DFT results

RPBE gives OH on the Cu(100) surface with a c(2×2) layer of Cl adatoms at fourfold hollow sites, 0.5 ML (adsorbed as the whole molecule, 0.99 per square nanometre) a d_min(O_ads-Cu_surf) of 2.11 Å.